First-principles data

| Crystal | System | Method | Result |
|---|---|---|---|
| alpha-aluminum(III) oxide | pair made of a substitutional Zr impurity at the Al site and a substitutional Y impurity at the Al site, 0 charge state, S = 1/2, symmetry close to C3 | HSE06 hybrid DFT | spin population summed over all Al atoms 0.02 electrons; spin population summed over all O atoms 0.27 electrons; spin population summed over all Y atoms 0.10 electrons; spin population summed over all Zr atoms 0.60 electrons |
| wurtzite aluminium nitride | substitutional Zr impurity at the Al site, -1 charge state, spin-1, near-C_3v symmetry | PBEsol on HSE06 geometries | spin population summed over all Al atoms 0.53 electrons; spin population summed over all N atoms 0.52 electrons; spin population summed over all Zr atoms 0.96 electrons |